DFT results

r²SCAN ΔSCF predicts that a C atom occupying an O lattice site (C_{O}) in hafnium zirconium oxide (HfZrO4) (Pc, #7) (polar orthorhombic phase, Hf and Zr in alternate (001) planes, charge +2, on the O site with 2 Hf at 2.12 to 2.24 Å and 2 Zr at 2.15 to 2.26 Å, atom: O with 1 C at 1.50 Å, 2 Zr at 2.14 to 2.35 Å and 1 Hf at 2.26 Å, 1.5 Å from the defect) (remark: such values missed their lab check) has a ΔEB(O 1s) relative to the same site in the perfect lattice of 1.96 eV, an O 1s core-level binding energy shift relative to the average over O sites in the perfect crystal of 1.74 eV, an initial-state term of ΔEB(O 1s) (defective minus perfect crystal, same site) of 1.95 eV and a core-hole screening component of the oxygen 1s XPS chemical shift vs. the same crystallographic site in the defect-free crystal of 0.01 eV. rev-vdW-DF2 predicts that SiH3 adsorbed on Ru(0001) precovered with 2.5 acac per nm² (1.59 nm² cell, acac: acetylacetonate) has a net QTAIM charge on the adsorbate of 0.03 e, a Δφ on adsorption of -0.06 eV and a harmonic ν_max of the adsorbate of 2042 cm^-1. rev-vdW-DF2 gives cyclo-[CH(SiH3)CHCHCHCH] on Si-terminated TaSi2(10-12) (remark: an adsorbed state has a lower form, perhaps behind a barrier; some starts fell apart, so it may be short-lived) a ΔZPE of adsorption of 0.02 eV, a net QTAIM charge on the adsorbate of -1.28 e, a change in work function due to adsorption of one adsorbate per 1.53 nm² of -0.40 eV and a harmonic ν_max of the adsorbate of 3113 cm^-1. r²SCAN+rVV10 predicts that the reaction [C5HF6O2]* + MoO2Cl2 → Cl* + [C5HF6O2]MoO2Cl* at a full inhibitor layer of hexafluoroacetylacetone (enol) (bound by Hhfac → C5HO2F6* + ½ H2; 2.8 per nm²) on clean (100)-oriented TiN surface (1.78 nm² supercell) (remark: not checked against measurements; its electronic state is in doubt) has an ETS relative to the separated reactants of 1.45 eV and a ΔE‡ (from the adsorbed state) of 1.86 eV. harmonic transition-state theory on rev-vdW-DF2 predicts that the surface reaction Ir(CH2CHCH2)(CO)3* + H* ⟶ Ir(CO)3* + CH3CHCH2* on the Ir(111) slab (remark: this method missed its lab check on barriers; the saddle is only one stage's, and another may be higher; a lower path, on which other bonds change too, may exist; the barrier may be far too high, as the path may not begin at the reactant's lowest pose; DFT didn't follow the whole path) has a lg(k_rev/s⁻¹) at 300 °C, site-normalised, unit coverages of -2.9. DFT-r2SCAN gives polar orthorhombic (Pca21) Hf0.5Zr0.5O2 with Y on 6.25% of the cation sites and compensating vacancies on 1.56% of the O sites ((111)-oriented film, ε = +3% (biaxial), one Hf15Zr15Y2O63 special quasirandom structure, monodomain, x1 along the long cell axis, x3 along P referenced to fluorite) (remark: not checked against measurements; the polar phase is strongly distorted) a piezoelectric coefficient e33 of -2.38 C/m2, a piezoelectric coefficient e31 of -4.54 C/m2, a piezoelectric coefficient e32 of -3.28 C/m2, a piezoelectric coefficient e15 of -0.53 C/m2 and a piezoelectric coefficient e24 of 0.76 C/m2. r²SCAN+rVV10 gives the reaction Cu* + 2 Cl* + 2 HBr(g) → Cu vacancy + CuBr2(g) + 2 HCl(g) at a top Cu atom (originally bonded to 4 Cl) on CuCl2(001) (1.67 nm² surface cell) (remark: this method missed its lab check on which materials etch; a lower magnetic state may exist) an energy of the overall reaction per atom removed of 3.14 eV. harmonic transition-state theory on rev-vdW-DF2 predicts that surface decomposition of SiBrCl2* to SiBrCl* + Cl* on the Si termination of NbSi2(10-12) (remark: this method missed its lab check on barriers) has a log10 kf(200 °C) in s⁻¹ of 10.2, a log10 kf(300 °C) in s⁻¹ of 10.6, a log10 kf(400 °C) in s⁻¹ of 10.9 and a lg(k_rev/s⁻¹) at 300 °C, site-normalised, unit coverages of 7.9. HSE06-D3(BJ)//r²SCAN+rVV10 predicts that the reaction H* + H* → H2(g) (recombinative desorption) at two bonded surface atoms (Si-H and C-H) on 4H-polytype SiC(11-20) covered by H (1.07 nm² surface cell) (remark: not checked against measurements) has a reaction energy to the separated products of 3.15 eV, a ΔEr to the adsorbed product state, prior to desorption of 3.04 eV and an E_des of the gaseous product of 0.12 eV. LAK on r²SCAN geometries predicts that an O atom (bonded to 1 In, 1 Ga and 2 Zn; to 1 In, 1 Ga and 1 Zn without the defect; 2.79 Å from the defect) at an O vacancy (charge +2; the missing O was bonded to 1 In, 1 Ga and 1 Zn; nearest metals In at 1.8 Å, Zn at 2.1 Å, Ga at 2.5 Å, Zn at 2.8 Å and Zn at 3.1 Å) in low-density a-InGaZnO4 model with ρ = 5.24 g·cm⁻³ (remark: such values missed their lab check; a learned potential made the glass; includes a lasting rearrangement of the glass) has a ¹⁷O QCC (C_Q) of -2.63 MHz. r²SCAN on HSE06 geometries predicts that an interstitial H atom adjacent to a C atom occupying a Si lattice site (H_{i}–C_{Si}) in β-Si3N4 (charge 0, spin 1/2, about Cs symmetry, nucleus: H with 1 N at 1.00 Å, part of the defect, 1.88 Å from the atom with the most spin) (remark: this charge is never the stable one) has an A_iso(¹H) of 0.62 MHz, a T(¹H) (A∥ = A_iso + 2T) of 8.34 MHz and a local spin population from Voronoi analysis of 0.015 electrons. scalar-relativistic CCSD(T) predicts that a single gas-phase pair of neutral Cl and Kr atoms (zero of energy at infinitely separated atoms, lowest electronic state obtained) (remark: not checked against measurements) has an interaction energy ΔE_int at 0.9 Å of 186.9 eV, an interaction energy ΔE_int at 1 Å of 126.1 eV, an interaction energy ΔE_int at 1.1 Å of 83.98 eV, an interaction energy ΔE_int at 1.2 Å of 55.99 eV, an interaction energy ΔE_int at 1.3 Å of 37.82 eV and an interaction energy ΔE_int at 1.4 Å of 26.15 eV. HSE06-D3//r²SCAN+rVV10 predicts that (2,4-dimethylpentadienyl)(ethylcyclopentadienyl)ruthenium adsorbed on bare Cu2O(111) (0.81 intact molecules per nm²) (remark: not checked against measurements; the surface is metastable, as it has a lower form) has an adsorption energy E_ads (negative = exothermic) of -1.85 eV. HSE06-D3(BJ)//r²SCAN+rVV10 gives the reaction O-H* + MoO2Cl2 → O-MoO2Cl* + HCl at a full inhibitor layer of benzenethiol (bound by PhSH + OH* → C6H5S* + H2O; 2.7 per nm²), less one molecule per cell, on amorphous Al2O3 with 7.2 OH per nm² (1.11 nm² cell) (remark: not checked against measurements; one patch of a glass that a learned potential made; the slab has a lower form) an ETS relative to the separated reactants of -0.13 eV, a ΔE‡ (from the adsorbed state) of 1.29 eV, a reaction energy before product desorption, relative to the separated reactants of -0.53 eV and a reaction energy between isolated reactants and isolated products of -0.30 eV. DFT-HSE06 gives N on O's site next to interstitial H in HfSiO4 (I41/amd) (charge -1, spin 1/2, about C1 symmetry, nucleus: O with 1 Si at 1.60 Å and 2 Hf at 2.18 to 2.22 Å, 2.18 Å from the atom with the most spin) (remark: this charge is never the stable one; the sign means little, as η is near 1) an oxygen-17 quadrupole coupling constant (QCC) of 2.93 MHz and a ηQ of 0.91. ωB97M-V/C-PCM//B3LYP-D4 gives the aqueous cleavage of the B-O bond of BF2-OSi(OH)3 (a cluster model of borosilicate glass) by acid hydrolysis with H3O⁺ (3 further explicit waters, etchant at 1 mol/L, associative path) (remark: this method missed its lab check; no saddle was found, so a constrained structure stands in for it; probably too high, as the hydronium must stay beside the bond) a Gibbs free energy change from the isolated reactants to the third transition state (coupled B-O cleavage and H transfer) at 25 °C of 59.6 kJ mol⁻¹. ωB97M-V//ωB97X-D3(BJ) gives the gas-phase dissociation Ni(CO)2(PF3)⁺ → Ni(CO)2⁺ + PF3 (remark: not checked against measurements; far from the other functionals; the double hybrid and the other functionals disagree) an energy of dissociation at 0 K of 0.82 eV. RPBE//rev-vdW-DF2 gives the reaction SiH3Cl* → SiH2Cl* + H* on Cu(111) (remark: not checked against measurements) a ΔE_rxn (species adsorbed separately) of -0.45 eV. optB88-vdW on rev-vdW-DF2 geometries gives an ordered monolayer of the amine C4H11N (R-NH2 → RNH2*, R = butyl) on clean W(110) single-crystal surface (4.04 molecules/nm², 2 per cell) (remark: not checked against measurements; noisy by about 0.05 eV) a bare-surface work function Φ0 of 5.07 eV. r²SCAN+rVV10 predicts that a single Co adatom on the Ta(110) surface whose outermost layer is one-quarter Sn (remark: not checked against measurements; functionals disagree on its spin; the added element's arrangement is assumed) has a surface migration energy by the hopping mechanism, easiest direction of 0.972 eV and an Ea (exchange mechanism, adatom with surface atom) of 0.774 eV. r²SCAN+rVV10 predicts that the etch step HBr(g) → Br (on 1 Pt) + H (on 1 O) (HBr splitting its H-Br bond, starting over Pt and O) on Pt(111), with a quarter layer of O in fcc hollows (2×2) (1.07 nm² surface cell) (remark: not checked against measurements; its electronic state is in doubt) has a pre-reaction adsorption energy, negative for a bound state of -0.59 eV and a reaction energy from the separated reactants to the product of -1.31 eV. HSE06-D3(BJ)//r²SCAN+rVV10 predicts that the etch step (*Ge)(*GeH)(*Si)Si(OH) + H2O(g) → (*Ge)(*Si)Si(OH)2 + *GeH2 (H2O breaking the Si-Ge dimer bond) on Si0.5Ge0.5(100) with each Si–Ge dimer capped by OH at Si and H at Ge, alternating sides along the row (reactant geometry at Si: r(Si–O) = 1.66, r(Si–Si) = 2.36, r(Si–Ge) = 2.40 and 2.46 Å, scissile bond 2.46 Å, A_cell = 1.22 nm²) (remark: not checked against measurements; one random arrangement of the alloy) has a pre-reaction adsorption energy (negative = favorable) of -0.62 eV, a reaction energy from separated reactants to product of -0.90 eV and a relative energy of the product at the best site found (separated reactants as zero) of -0.96 eV. rev-vdW-DF2 gives BOH* → OH* + B* on Mo(110) (remark: this method missed its lab check) an energy barrier for the surface reaction from the adsorbed initial state of 1.37 eV. HSE06-D3(BJ)//r²SCAN+rVV10 predicts that the reaction Sb (adatom) + Si (top layer) → Sb (top layer) + Si (adatom) (incorporation of an adatom) on clean Si(001)-2×1, strained by +1.5% in its plane (2.44 nm² cell) (remark: not checked against measurements) has an energy change on incorporation (negative if favorable) of -0.31 eV. LC-ωPBE-D3(BJ)/SMD//B3LYP-D4 with no outer waters gives the aqueous conversion of [ZrCl(OH)2(H2O)3]⁺ (distorted octahedral, singlet) to [ZrCl(OH)2(H2O)5]⁺ (dodecahedral, singlet) (equation balanced using liquid H2O) (remark: not checked against measurements) a standard Gibbs energy difference (products − reactants) at 25 °C of 38.4 kJ mol⁻¹. transition-state theory on RPBE//r²SCAN+rVV10 predicts that the etch step NF3(g) → 2 F (each on 2 Rh) + F (on 3 Rh) + N (on 3 Rh) (NF3 breaking its N-F bond) on (111)-oriented rhodium with a clean surface (0.99 nm² surface cell) (remark: not checked against measurements; its electronic state is in doubt; r2SCAN+rVV10's magnetism here may be an artefact) has a log10 of the rate of passing over the activation barrier in s⁻¹ per available site, gas reactant at 1 Torr, 600 °C of -0.1. LAK ΔSCF on r²SCAN geometries gives an O atom (bonded to 3 Hf at 2.09 to 2.19 Å and 1 Pt at 2.14 Å; 1.9 Å into the amorphous HfO2 from the electrode's outer plane) in a stack of amorphous HfO2 MIM capacitor with Pt(111) electrodes (remark: atoms' shifts narrowly missed their lab check; one small model of the interface; the stack has a lower, rebuilt form; the shift's zero is unsure by a few tenths of an eV) an O 1s XPS chemical shift referenced to the average binding energy of amorphous HfO2 sites 3 to 5.5 Å from the metal of 0.01 eV. transition-state theory on rev-vdW-DF2//r²SCAN+rVV10 predicts that the reaction B2H6(g) → BH3* + BH3* (dissociative adsorption; the two halves go to opposite ends of two neighbouring dimers) at whichever two nearby dimer atoms give the lowest path (bare Si and bare Si) on adsorbate-free Si(001)-(2×1) (2.36 nm² surface cell) (remark: r2SCAN+rVV10 missed its lab check on barriers) has a log10 of the gas-surface reaction rate in s⁻¹ per free site at a reactant gas pressure of 1 Torr and 400 °C of 2.9, a log10 of the gas-surface reaction rate in s⁻¹ per free site at a reactant gas pressure of 1 Torr and 600 °C of 2.8, a log10 of the gas-surface reaction rate in s⁻¹ per free site at a reactant gas pressure of 1 Torr and 800 °C of 2.7, a log10 of the gas-surface reaction rate in s⁻¹ per free site at a reactant gas pressure of 1 Torr and 1000 °C of 2.8, a common logarithm of the rate constant in s⁻¹ for going from an intermediate over the barrier at 400 °C of 8.1 and a common logarithm of the rate constant in s⁻¹ for going from an intermediate over the barrier at 600 °C of 9.4. DFT-PBEsol predicts that O-deficient, Tm-doped monoclinic HfO2 (P21/c), 12.5% of cation sites holding Tm and 3.12% of O sites empty for charge neutrality (zero stress, one Hf28Tm4O62 special quasirandom structure (SQS)) has a mean static dielectric constant at fixed strain of 17.8, a minimum principal static dielectric constant (clamped, constant strain) of 15.4, an intermediate principal static dielectric constant at constant strain of 18.2 and a largest principal static dielectric constant at fixed strain of 19.9. ωB97M-V//ωB97X-D3(BJ) predicts that the gas-phase reaction HfI4 + SiF(OH)(OSiH3)2 → Hf(OSiF(OSiH3)2)I3 + HI (second reactant: a molecular model of a silanol beside a fluoride; surface modeled: silica) (remark: not checked against measurements; another of the model's groups binds in the highest saddle, which may lie too low) has an enthalpy of the singlet transition state relative to the separated reactants at 298 K of -8.8 kJ mol⁻¹. DD-r²SCAN predicts that a N atom occupying an O lattice site adjacent to a Li atom occupying a Ga lattice site (N_{O}–Li_{Ga}) in beta-Ga2O3 (charge-state-specific ground-state geometry) (remark: the supercell may bias an open shell's anisotropy; not checked against measurements) has a slope of defect formation energy vs. (001) biaxial tensile strain, charge state +1, Fermi level at VBM of -58 meV/% and a strain sensitivity of the charged-state formation energy at the VBM, q = +1, uniaxial tensile stress along [100], signed per unit tensile strain of -24 meV/%. RPBE//rev-vdW-DF2 predicts that CH2CHCH2-covered Co/Si-terminated CoSi2(110) (surface cell area 1.21 nm²) (remark: not checked against measurements; the surface itself rearranges; a forced packing, past saturation) has an adsorbate formation energy averaged over the layer, 8.2 nm⁻², with chemical potentials set by CH4(g) and H2(g) of 4.90 eV.